Calculated properties

When the Si-Si cleavage step of SiGe etching by aqueous HF (modeled with the SiH(GeH₃)₂-SiH₃ cluster) (3 further explicit waters, etchant at 1 mol/L, direct path with no adduct) is calculated with ωB97M-V/SMD//B3LYP-D4 (remark: this method missed its lab check), the gas-phase electronic term ΔE‡_gas of the Gibbs energy of activation at 25 °C is 127.7 kJ/mol, the continuum solvation contribution to ΔG‡ at 25 °C is -48.8 kJ/mol, the ZPE correction to the activation free energy at 25 °C is -5.8 kJ/mol, the thermal enthalpy term in the activation free energy at 25 °C is 4.2 kJ/mol and the −TΔ‡S (25 °C) is 41.8 kJ/mol.

When the aqueous oxidation of the Si-H bond of Si(SiH3)(PH2)(OH)-H (a cluster model of silicon with phosphorus) by HO2⁻ (3 further explicit waters, etchant at 1 mol/L, multistep oxidation) is calculated with ωB97M-V/SMD//B3LYP-D4 (remark: this method missed its lab check; probably too high, as this functional overestimates saddles with a long O-O bond), the gas-phase electronic term ΔE‡_gas of the Gibbs energy of activation at 25 °C is 54.1 kJ/mol, the continuum solvation contribution to ΔG‡ at 25 °C is 6.7 kJ/mol, the ZPE correction to the activation free energy at 25 °C is -6.9 kJ/mol, the thermal enthalpy term in the activation free energy at 25 °C is -1.4 kJ/mol and the −TΔ‡S (25 °C) is 6.3 kJ/mol.

We ran ωB97M-V/SMD//B3LYP-D4 on the aqueous cleavage of the Si-O bond of Si(OH)3-OH by water (helped by H3PO4) (3 further explicit waters, etchant at 1 mol/L, associative path) (remark: this method missed its lab check) and found that its gas-phase electronic term ΔE‡_gas of the Gibbs energy of activation at 25 °C is 27.4 kJ/mol, its continuum solvation contribution to ΔG‡ at 25 °C is -27.1 kJ/mol, its ZPE correction to the activation free energy at 25 °C is 18.8 kJ/mol, its thermal enthalpy term in the activation free energy at 25 °C is -5.3 kJ/mol and its −TΔ‡S (25 °C) is 64.8 kJ/mol.

When the hydrolytic cleavage of the Si-Si bond of SiHF₂-SiH₃ in liquid water (cluster model for Si) (3 further explicit waters, in pure water, associative path) is calculated with ωB97M-V/SMD//B3LYP-D4 (remark: this method missed its lab check), the gas-phase electronic term ΔE‡_gas of the Gibbs energy of activation at 25 °C is 110.0 kJ/mol, the continuum solvation contribution to ΔG‡ at 25 °C is -68.5 kJ/mol, the ZPE correction to the activation free energy at 25 °C is -0.5 kJ/mol, the thermal enthalpy term in the activation free energy at 25 °C is -1.4 kJ/mol and the −TΔ‡S (25 °C) is 44.4 kJ/mol.

When the aqueous cleavage of the Si-O bond of Si(CH3)3-OSi(OH)3 (a cluster model of a silylated oxide or low-k film) by acetic acid (3 further explicit waters, etchant at 1 mol/L, associative path) is calculated with ωB97M-V/SMD//B3LYP-D4 (remark: this method missed its lab check), the gas-phase electronic term ΔE‡_gas of the Gibbs energy of activation at 25 °C is 102.5 kJ/mol, the continuum solvation contribution to ΔG‡ at 25 °C is -56.1 kJ/mol, the ZPE correction to the activation free energy at 25 °C is 11.9 kJ/mol, the thermal enthalpy term in the activation free energy at 25 °C is -4.0 kJ/mol and the −TΔ‡S (25 °C) is 63.1 kJ/mol.

We ran ωB97M-V/SMD//B3LYP-D4 on the aqueous cleavage of the Si-N bond of Si(NHSiH3)3-NH2 (a cluster model of silicon nitride) by HO2⁻ (keeping its O-O bond) (3 further explicit waters, etchant at 1 mol/L, associative path) (remark: this method missed its lab check; ωB97M-V's Si-N barriers are far below those from measured etch rates) and found that its gas-phase electronic term ΔE‡_gas of the Gibbs energy of activation at 25 °C is -87.5 kJ/mol, its continuum solvation contribution to ΔG‡ at 25 °C is 73.2 kJ/mol, its ZPE correction to the activation free energy at 25 °C is 8.2 kJ/mol, its thermal enthalpy term in the activation free energy at 25 °C is -2.3 kJ/mol and its −TΔ‡S (25 °C) is 59.4 kJ/mol.

We ran ωB97M-V/SMD//B3LYP-D4 on aqueous-phase scission of the silicon–oxygen bond in SiF₃-OSiH₃ (a molecular model for SiO₂) by H₃PO₄ (3 further explicit waters, etchant at 1 mol/L, associative path) (remark: this method missed its lab check) and found that its gas-phase electronic term ΔE‡_gas of the Gibbs energy of activation at 25 °C is -38.7 kJ/mol, its continuum solvation contribution to ΔG‡ at 25 °C is 19.9 kJ/mol, its ZPE correction to the activation free energy at 25 °C is 7.0 kJ/mol, its thermal enthalpy term in the activation free energy at 25 °C is -4.8 kJ/mol and its −TΔ‡S (25 °C) is 66.1 kJ/mol.

We ran ωB97M-V/SMD//B3LYP-D4 on the aqueous cleavage of the Ga-Sb bond of Ga(OH)2(H2O)-SbH2 (a cluster model of GaSb) by OH⁻ (3 further explicit waters, etchant at 1 mol/L, hydrolysis) (remark: this method missed its lab check; the metal has fewer neighbors than in many solids, so may react far more easily than its film; the metal may hold too few waters; ωB97M-V's barriers on metals are below measured ones) and found that its gas-phase electronic term ΔE‡_gas of the Gibbs energy of activation at 25 °C is 72.0 kJ/mol, its continuum solvation contribution to ΔG‡ at 25 °C is 21.3 kJ/mol, its ZPE correction to the activation free energy at 25 °C is -17.8 kJ/mol, its thermal enthalpy term in the activation free energy at 25 °C is -0.7 kJ/mol and its −TΔ‡S (25 °C) is 1.1 kJ/mol.

When the aqueous cleavage of the Si-Si bond of SiH3-SiH3 (a cluster model of silicon) by two HF (3 further explicit waters, etchant at 1 mol/L, its parts already together, direct path with no adduct) is calculated with ωB97M-V/SMD//B3LYP-D4 (remark: this method missed its lab check), the gas-phase electronic term ΔE‡_gas of the Gibbs energy of activation at 25 °C is 109.8 kJ/mol, the continuum solvation contribution to ΔG‡ at 25 °C is -37.2 kJ/mol, the ZPE correction to the activation free energy at 25 °C is 0.9 kJ/mol, the thermal enthalpy term in the activation free energy at 25 °C is 1.5 kJ/mol and the −TΔ‡S (25 °C) is 43.2 kJ/mol.

When the aqueous oxidation of the Ge-Si bond of GeH(GeH3)2-SiH3 (a cluster model of SiGe) by peracetic acid (3 further explicit waters, etchant at 1 mol/L, one-step oxidation) is calculated with ωB97M-V/SMD//B3LYP-D4 (remark: this method missed its lab check; ωB97M-V's barriers for Ge and SiGe are far above those from measured etch rates), the gas-phase electronic term ΔE‡_gas of the Gibbs energy of activation at 25 °C is 97.0 kJ/mol, the continuum solvation contribution to ΔG‡ at 25 °C is -41.3 kJ/mol, the ZPE correction to the activation free energy at 25 °C is -0.3 kJ/mol, the thermal enthalpy term in the activation free energy at 25 °C is -1.1 kJ/mol and the −TΔ‡S (25 °C) is 56.1 kJ/mol.

We ran ωB97M-V/SMD//B3LYP-D4 on the aqueous cleavage of the Si-Si bond of SiH3-SiH3 (a cluster model of silicon) by HF with acetic acid (3 further explicit waters, etchant at 1 mol/L, its parts already together, direct path with no adduct) (remark: this method missed its lab check) and found that its gas-phase electronic term ΔE‡_gas of the Gibbs energy of activation at 25 °C is 95.8 kJ/mol, its continuum solvation contribution to ΔG‡ at 25 °C is -27.6 kJ/mol, its ZPE correction to the activation free energy at 25 °C is -5.4 kJ/mol, its thermal enthalpy term in the activation free energy at 25 °C is 5.0 kJ/mol and its −TΔ‡S (25 °C) is 35.3 kJ/mol.

We ran ωB97M-V/SMD//B3LYP-D4 on the aqueous cleavage of the Si-Cl bond of Si(OSiH3)3-Cl (a cluster model of SiO2 with leftover Cl) by HF2⁻ (3 further explicit waters, etchant at 1 mol/L, associative path) (remark: this method missed its lab check) and found that its gas-phase electronic term ΔE‡_gas of the Gibbs energy of activation at 25 °C is -103.3 kJ/mol, its continuum solvation contribution to ΔG‡ at 25 °C is 64.8 kJ/mol, its ZPE correction to the activation free energy at 25 °C is 13.5 kJ/mol, its thermal enthalpy term in the activation free energy at 25 °C is -2.9 kJ/mol and its −TΔ‡S (25 °C) is 67.2 kJ/mol.

We ran ωB97M-V/SMD//B3LYP-D4 on the aqueous-phase reaction of OH⁻ with Si(OH)₃-SiH₃ (Si cluster model) that breaks the Si-Si bond (6 further explicit waters, etchant at 1 mol/L, associative path) (remark: this method missed its lab check) and found that its gas-phase electronic term ΔE‡_gas of the Gibbs energy of activation at 25 °C is 34.4 kJ/mol, its continuum solvation contribution to ΔG‡ at 25 °C is 13.5 kJ/mol, its ZPE correction to the activation free energy at 25 °C is 0.8 kJ/mol, its thermal enthalpy term in the activation free energy at 25 °C is -4.3 kJ/mol and its −TΔ‡S (25 °C) is 10.8 kJ/mol.

We ran ωB97M-V/SMD//B3LYP-D4 on aqueous-phase Si–N bond cleavage by H2O, aided by F⁻, in the SiN_x model cluster Si(NHSiH₃)₂(OH)-NHSiH₃ (3 further explicit waters, etchant at 1 mol/L, associative path) (remark: this method missed its lab check; ωB97M-V's Si-N barriers are far below those from measured etch rates) and found that its gas-phase electronic term ΔE‡_gas of the Gibbs energy of activation at 25 °C is -18.9 kJ/mol, its continuum solvation contribution to ΔG‡ at 25 °C is 44.3 kJ/mol, its ZPE correction to the activation free energy at 25 °C is 1.4 kJ/mol, its thermal enthalpy term in the activation free energy at 25 °C is -6.4 kJ/mol and its −TΔ‡S (25 °C) is 69.7 kJ/mol.

We ran ωB97M-V/SMD//B3LYP-D4 on HF-induced Si–C bond scission in Si(CH₃)₂(OH)–CH₃ (low-k OSG cluster model) in water (3 further explicit waters, etchant at 1 mol/L, dissociative path) (remark: this method missed its lab check) and found that its gas-phase electronic term ΔE‡_gas of the Gibbs energy of activation at 25 °C is 153.2 kJ/mol, its continuum solvation contribution to ΔG‡ at 25 °C is -32.0 kJ/mol, its ZPE correction to the activation free energy at 25 °C is -5.4 kJ/mol, its thermal enthalpy term in the activation free energy at 25 °C is 3.6 kJ/mol and its −TΔ‡S (25 °C) is 38.6 kJ/mol.

We ran ωB97M-V/SMD//B3LYP-D4 on the aqueous oxidation of the Si-C bond of SiF3-CH3 (a cluster model of a low-k organosilicate) by peracetic acid (3 further explicit waters, etchant at 1 mol/L, multistep oxidation) (remark: this method missed its lab check; probably too high, as this functional overestimates saddles with a long O-O bond) and found that its gas-phase electronic term ΔE‡_gas of the Gibbs energy of activation at 25 °C is 177.5 kJ/mol, its continuum solvation contribution to ΔG‡ at 25 °C is -101.6 kJ/mol, its ZPE correction to the activation free energy at 25 °C is 4.3 kJ/mol, its thermal enthalpy term in the activation free energy at 25 °C is -4.2 kJ/mol and its −TΔ‡S (25 °C) is 62.7 kJ/mol.

We ran ωB97M-V/SMD//B3LYP-D4 on the hydrolysis of the Si–Cl bond of SiCl₂(OH)-Cl in water (3 further explicit waters, in pure water, associative path) (remark: this method missed its lab check) and found that its gas-phase electronic term ΔE‡_gas of the Gibbs energy of activation at 25 °C is 30.3 kJ/mol, its continuum solvation contribution to ΔG‡ at 25 °C is -47.0 kJ/mol, its ZPE correction to the activation free energy at 25 °C is 7.4 kJ/mol, its thermal enthalpy term in the activation free energy at 25 °C is 1.2 kJ/mol and its −TΔ‡S (25 °C) is 41.9 kJ/mol.

When HF-induced Ge–H bond rupture in GeH₃-H in aqueous media (3 further explicit waters, etchant at 1 mol/L, direct path with no adduct) is calculated with ωB97M-V/SMD//B3LYP-D4 (remark: this method missed its lab check; ωB97M-V's barriers for Ge and SiGe are far above those from measured etch rates), the gas-phase electronic term ΔE‡_gas of the Gibbs energy of activation at 25 °C is 129.8 kJ/mol, the continuum solvation contribution to ΔG‡ at 25 °C is -26.5 kJ/mol, the ZPE correction to the activation free energy at 25 °C is -0.9 kJ/mol, the thermal enthalpy term in the activation free energy at 25 °C is -0.9 kJ/mol and the −TΔ‡S (25 °C) is 40.9 kJ/mol.

We ran ωB97M-V/SMD//B3LYP-D4 on aq. HO₂⁻ oxidation of Si(SiH₃)F₂-SiH₃ (Si-Si bond, Si cluster model) (3 further explicit waters, etchant at 1 mol/L, multistep oxidation) (remark: this method missed its lab check) and found that its gas-phase electronic term ΔE‡_gas of the Gibbs energy of activation at 25 °C is 33.0 kJ/mol, its continuum solvation contribution to ΔG‡ at 25 °C is 3.5 kJ/mol, its ZPE correction to the activation free energy at 25 °C is -5.9 kJ/mol, its thermal enthalpy term in the activation free energy at 25 °C is 0.3 kJ/mol and its −TΔ‡S (25 °C) is -0.8 kJ/mol.

We ran ωB97M-V/SMD//B3LYP-D4 on the aqueous cleavage of the Si-B bond of Si(OH)3-BH3⁻ (a cluster model of boron-doped silicon) by water (3 further explicit waters, in pure water, direct path with no adduct) (remark: this method missed its lab check) and found that its gas-phase electronic term ΔE‡_gas of the Gibbs energy of activation at 25 °C is 32.4 kJ/mol, its continuum solvation contribution to ΔG‡ at 25 °C is 70.7 kJ/mol, its ZPE correction to the activation free energy at 25 °C is -4.0 kJ/mol, its thermal enthalpy term in the activation free energy at 25 °C is -4.6 kJ/mol and its −TΔ‡S (25 °C) is 51.1 kJ/mol.

When the scission by HF(aq) with H₃PO₄(aq) of the Si–N bond in the Si(OH)₃-NHSiH₃ cluster model of SiN_x (3 further explicit waters, etchant at 1 mol/L, its parts already together, associative path) is calculated with ωB97M-V/SMD//B3LYP-D4 (remark: this method missed its lab check; ωB97M-V's Si-N barriers are far below those from measured etch rates), the gas-phase electronic term ΔE‡_gas of the Gibbs energy of activation at 25 °C is -0.5 kJ/mol, the continuum solvation contribution to ΔG‡ at 25 °C is -30.8 kJ/mol, the ZPE correction to the activation free energy at 25 °C is 13.2 kJ/mol, the thermal enthalpy term in the activation free energy at 25 °C is -4.5 kJ/mol and the −TΔ‡S (25 °C) is 64.6 kJ/mol.

We ran ωB97M-V/SMD//B3LYP-D4 on acid hydrolysis of the Sn–O bond in the SnO₂ cluster model Sn(OH)₃-OSn(OH)₃ by aqueous H₃O⁺ (1 further explicit water, etchant at 1 mol/L, hydrolysis) (remark: this method missed its lab check; the metal has fewer neighbors than in many solids, so may react far more easily than its film; the metal may hold too few waters; with so few waters the separated reactants lie too high, so the etchant seems too reactive; ωB97M-V's barriers on metals are below measured ones; forms with a further bridge, which can be much lower, were left out) and found that its gas-phase electronic term ΔE‡_gas of the Gibbs energy of activation at 25 °C is 103.7 kJ/mol, its continuum solvation contribution to ΔG‡ at 25 °C is -72.5 kJ/mol, its ZPE correction to the activation free energy at 25 °C is 2.8 kJ/mol, its thermal enthalpy term in the activation free energy at 25 °C is -1.3 kJ/mol and its −TΔ‡S (25 °C) is 2.1 kJ/mol.

We ran ωB97M-V/SMD//B3LYP-D4 on Ge–H bond rupture in aqueous medium with F⁻ as the etching species (SiGe represented by the cluster GeH(SiH₃)₂–H) (3 further explicit waters, etchant at 1 mol/L, direct path with no adduct) (remark: this method missed its lab check; ωB97M-V's barriers for Ge and SiGe are far above those from measured etch rates) and found that its gas-phase electronic term ΔE‡_gas of the Gibbs energy of activation at 25 °C is 98.2 kJ/mol, its continuum solvation contribution to ΔG‡ at 25 °C is 38.0 kJ/mol, its ZPE correction to the activation free energy at 25 °C is -5.0 kJ/mol, its thermal enthalpy term in the activation free energy at 25 °C is 1.0 kJ/mol and its −TΔ‡S (25 °C) is 50.5 kJ/mol.

When the splitting of Si(OH)₃-OH at its Si-O bond by H₂SO₄ with water as the solvent (3 further explicit waters, etchant at 1 mol/L, its parts already together, associative path) is calculated with ωB97M-V/SMD//B3LYP-D4 (remark: this method missed its lab check), the gas-phase electronic term ΔE‡_gas of the Gibbs energy of activation at 25 °C is -109.2 kJ/mol, the continuum solvation contribution to ΔG‡ at 25 °C is 97.5 kJ/mol, the ZPE correction to the activation free energy at 25 °C is 6.4 kJ/mol, the thermal enthalpy term in the activation free energy at 25 °C is -1.7 kJ/mol and the −TΔ‡S (25 °C) is 57.1 kJ/mol.

We ran ωB97M-V/SMD//B3LYP-D4 on the aqueous cleavage of the Si-H bond of Si(SiH3)(CH3)(OH)-H (a cluster model of silicon with carbon) by water (3 further explicit waters, in pure water, associative path) (remark: this method missed its lab check) and found that its gas-phase electronic term ΔE‡_gas of the Gibbs energy of activation at 25 °C is 133.0 kJ/mol, its continuum solvation contribution to ΔG‡ at 25 °C is -52.6 kJ/mol, its ZPE correction to the activation free energy at 25 °C is -5.9 kJ/mol, its thermal enthalpy term in the activation free energy at 25 °C is -3.6 kJ/mol and its −TΔ‡S (25 °C) is 49.2 kJ/mol.

We ran ωB97M-V/SMD//B3LYP-D4 on the wet-etch step in which aqueous HF₂⁻ breaks the Ge-Si bond of the SiGe cluster model GeH(SiH₃)₂-SiH₃ (3 further explicit waters, etchant at 1 mol/L, direct path with no adduct) (remark: this method missed its lab check; ωB97M-V's barriers for Ge and SiGe are far above those from measured etch rates) and found that its gas-phase electronic term ΔE‡_gas of the Gibbs energy of activation at 25 °C is 65.9 kJ/mol, its continuum solvation contribution to ΔG‡ at 25 °C is 52.8 kJ/mol, its ZPE correction to the activation free energy at 25 °C is -2.8 kJ/mol, its thermal enthalpy term in the activation free energy at 25 °C is 2.9 kJ/mol and its −TΔ‡S (25 °C) is 48.5 kJ/mol.

When HF₂⁻ attack on Zn(OH)(H₂O)₂–OIn(OH)₂(H₂O) with Zn–O bond rupture in water (molecular model of indium, gallium, zinc or tin oxides such as IGZO or ITO) (3 further explicit waters, etchant at 1 mol/L, a path on which the metal first binds the new group) is calculated with ωB97M-V/SMD//B3LYP-D4 (remark: this method missed its lab check; the metal has fewer neighbors than in many solids, so may react far more easily than its film; the metal may hold too few waters; ωB97M-V's barriers on metals are below measured ones; forms with a further bridge, which can be much lower, were left out), the gas-phase electronic term ΔE‡_gas of the Gibbs energy of activation at 25 °C is 53.4 kJ/mol, the continuum solvation contribution to ΔG‡ at 25 °C is -6.1 kJ/mol, the ZPE correction to the activation free energy at 25 °C is -8.5 kJ/mol, the thermal enthalpy term in the activation free energy at 25 °C is 1.3 kJ/mol and the −TΔ‡S (25 °C) is -3.6 kJ/mol.

We ran ωB97M-V/SMD//B3LYP-D4 on the aqueous cleavage of the Si-H bond of Si(OSiH3)3-H (a cluster model of silicon's native oxide) by NH2O⁻ (3 further explicit waters, etchant at 1 mol/L, associative path) (remark: this method missed its lab check) and found that its gas-phase electronic term ΔE‡_gas of the Gibbs energy of activation at 25 °C is 72.3 kJ/mol, its continuum solvation contribution to ΔG‡ at 25 °C is -17.9 kJ/mol, its ZPE correction to the activation free energy at 25 °C is -6.6 kJ/mol, its thermal enthalpy term in the activation free energy at 25 °C is -5.0 kJ/mol and its −TΔ‡S (25 °C) is 12.5 kJ/mol.

When the aqueous cleavage of the Si-O bond of SiH-O at a corner of the cage Si4O6, whose other corners bear H (a cluster model of hydrogen silsesquioxane) by HF2⁻ (3 further explicit waters, etchant at 1 mol/L, associative path) is calculated with ωB97M-V/SMD//B3LYP-D4 (remark: this method missed its lab check; rough, as its top isn't a saddle), the gas-phase electronic term ΔE‡_gas of the Gibbs energy of activation at 25 °C is -41.5 kJ/mol, the continuum solvation contribution to ΔG‡ at 25 °C is 16.5 kJ/mol, the ZPE correction to the activation free energy at 25 °C is 4.8 kJ/mol, the thermal enthalpy term in the activation free energy at 25 °C is 1.6 kJ/mol and the −TΔ‡S (25 °C) is 51.0 kJ/mol.

When the aqueous cleavage of the Si-O bond of Si(OH)2F-OSi(OH)3 (a cluster model of SiO2) by water (helped by NH4⁺) (3 further explicit waters, etchant at 1 mol/L, associative path) is calculated with ωB97M-V/SMD//B3LYP-D4 (remark: this method missed its lab check), the gas-phase electronic term ΔE‡_gas of the Gibbs energy of activation at 25 °C is -49.1 kJ/mol, the continuum solvation contribution to ΔG‡ at 25 °C is 29.8 kJ/mol, the ZPE correction to the activation free energy at 25 °C is 12.9 kJ/mol, the thermal enthalpy term in the activation free energy at 25 °C is -9.7 kJ/mol and the −TΔ‡S (25 °C) is 76.7 kJ/mol.

We ran ωB97M-V/SMD//B3LYP-D4 on H₂SO₄-assisted hydrolysis of the Si–N bond in the silicon nitride cluster model Si(NHSiH₃)₃-NH₂ in aqueous solution (3 further explicit waters, etchant at 1 mol/L, its parts already together, associative path) (remark: this method missed its lab check; ωB97M-V's Si-N barriers are far below those from measured etch rates) and found that its gas-phase electronic term ΔE‡_gas of the Gibbs energy of activation at 25 °C is 127.3 kJ/mol, its continuum solvation contribution to ΔG‡ at 25 °C is -109.5 kJ/mol, its ZPE correction to the activation free energy at 25 °C is 8.9 kJ/mol, its thermal enthalpy term in the activation free energy at 25 °C is -6.3 kJ/mol and its −TΔ‡S (25 °C) is 14.4 kJ/mol.

We ran ωB97M-V/SMD//B3LYP-D4 on the wet-etch step in which aqueous OH⁻ breaks the Ge-O bond of the GeO₂ cluster model GeCl(OH)₂-OGeH₃ (3 further explicit waters, etchant at 1 mol/L, associative path) (remark: this method missed its lab check) and found that its gas-phase electronic term ΔE‡_gas of the Gibbs energy of activation at 25 °C is 76.6 kJ/mol, its continuum solvation contribution to ΔG‡ at 25 °C is -1.2 kJ/mol, its ZPE correction to the activation free energy at 25 °C is -16.8 kJ/mol, its thermal enthalpy term in the activation free energy at 25 °C is -2.3 kJ/mol and its −TΔ‡S (25 °C) is 4.2 kJ/mol.